Computed values

formula; case; theory; remark; thermochemical threshold at 0 K [eV]
the gas-phase ion-pair formation e⁻ + GaCpMe2 → GaMe2⁺ + Cp⁻ + e⁻; -; r2SCAN-D4//ωB97X-D3(BJ); not checked against measurements; 7.14
the gas-phase dissociative ionization e⁻ + ZnCl(NiPr2) → Zn(NiPr2) + Cl⁺ + 2 e⁻; -; PBE0-D3(BJ)//ωB97X-D3(BJ); not checked against measurements; 17.60
gas-phase dissociative electron attachment e⁻ + MoCl4(OEt) → MoCl3(OEt)⁻ + Cl; -; B2GP-PLYP-D3(BJ)//ωB97X-D3(BJ); not checked against measurements; 0.32
gas-phase dissociative electron attachment e⁻ + AlMeBr2 → AlMeBr⁻ + Br; -; r2SCAN-D4//ωB97X-D3(BJ); not checked against measurements; 2.90
electron-induced dipolar dissociation of gaseous CoF₂Cl into Cl⁻ and CoF₂⁺; -; CCSD(T)//ωB97X-D3(BJ); not checked against measurements; 9.64
gas-phase DEA pathway from SiOCl(OH) to the fragment anion OH⁻ and its neutral counterpart SiOCl; -; r2SCAN-D4//ωB97X-D3(BJ); not checked against measurements; 3.41
gas-phase dissociative ionization e⁻ + NEt → H2CN⁺ (rearranged) + CH3 + 2 e⁻; parent molecule: ethylnitrene; B2GP-PLYP-D3(BJ)//ωB97X-D3(BJ); not checked against measurements; 8.25
gas-phase ion-pair formation e⁻ + SnMe3Br → SnMe2Br⁺ + CH3⁻ + e⁻; -; PBE0-D3(BJ)//ωB97X-D3(BJ); not checked against measurements; 9.79
gas-phase dissociative electron attachment e⁻ + SiMe2(iPr) → SiMe(iPr) + CH3⁻; -; ωB97M-V//ωB97X-D3(BJ); not checked against measurements; 2.55
the gas-phase dissociative ionization e⁻ + GeCpCl3 → GeCpCl2 + Cl⁺ + 2 e⁻; -; PBE0-D3(BJ)//ωB97X-D3(BJ); not checked against measurements; 16.84
gas-phase dissociative ionization e⁻ + Hf(NMe2)2(OH)2 → Hf(NMe2)(OH)2 + NMe2⁺ + 2 e⁻; -; PBE0-D3(BJ)//ωB97X-D3(BJ); "not checked against measurements; a ground state's spin is unsure; the ion is taken intact, though it has a lower isomer"; 12.48
F-loss channel forming SiBrI⁻ in DEA to gaseous SiFBrI; -; CCSD(T)//ωB97X-D3(BJ); not checked against measurements; 3.04